Simulation summary

[RPBE//rev-vdW-DF2] RuF₅ adsorbed on Ru(0001) with an H precoverage of 11.8 nm⁻², periodic surface cell of 1.02 square nanometres (remark: the same calculation in rev-vdW-DF2 missed its lab check on clean surfaces): adsorption energy (negative if bound) = -1.28 eV, change in adsorption energy from the clean surface (positive if weaker) = 1.54 eV
[r2SCAN meta-GGA] amorphous In-Ga oxide (In:Ga = 1:1), O atom (bonded to 1 In and 2 Ga at 1.82 to 2.15 Å), defect-free, quenched sample 5 (remark: such values missed their lab check; a learned potential made the glass): quadrupole coupling C_Q of ¹⁷O = 5.15 MHz, field-gradient asymmetry η = 0.61
[HSE06 on r2SCAN geometries] amorphous In-Ga-Zn oxide (In:Ga:Zn = 2:3:1), O atom (bonded to 1 Ga and 2 Zn at 1.78 to 1.95 Å), defect-free, quenched sample 4 (remark: such values missed their lab check; a learned potential made the glass): quadrupole coupling C_Q of ¹⁷O = 5.51 MHz
[detailed balance with unit sticking on r2SCAN+rVV10//rev-vdW-DF2] cyclo[CH2CH2CH2CH2CH2] adsorbed on Co/Si-terminated CoSi2(110) (remark: the same calculation in rev-vdW-DF2 missed its lab check on binding energies): log10 of the desorption rate constant in s⁻¹ (200 °C) = 9.8, log10 of the desorption rate constant in s⁻¹ (300 °C) = 10.8, log10 of the desorption rate constant in s⁻¹ (400 °C) = 11.5
[binary-encounter-Bethe (BEB) theory on G0W0 levels//ωB97X-D3(BJ)] gaseous Si(nBu)F2, name: butyldifluorosilicon (remark: this method missed its lab check): peak total electron-impact ionization cross section = 16.1 Å²
[harmonic transition-state theory on r2SCAN+rVV10//rev-vdW-DF2] surface reaction SiH₃Cl(ad) → SiH₂Cl(ad) + H(ad) on the Si termination of C54-TiSi₂(111) in the presence of 5.9 preadsorbed I atoms per nm², periodic surface cell of 1.36 square nanometres (remark: the same calculation in rev-vdW-DF2 missed its lab check on clean surfaces' barriers; the surface itself rearranges; the layer has a lower arrangement that the search missed; the saddle has no imaginary mode on a rigid slab; the layer rearranges into a higher form than its reference, and a lower one may exist): log10 of the backward rate constant in s⁻¹ (300 °C, per site at unit coverages) = 9.0
[DFT (PBEsol)] Rh(111)-supported Bi4 cluster, unreacted adsorbed state (remark: the same calculation in r2SCAN+rVV10 missed its lab check; a larger cell may hold a lower, longer shape): energy of the heaped or upright form less the flat-lying form = 3.38 eV
[PBE0-D3(BJ)//ωB97X-D3(BJ)] W(CO)₄(py) → W(CO)₄ + py in the gas phase, py: pyridine (remark: not checked against measurements): bond dissociation energy at 0 K = 1.78 eV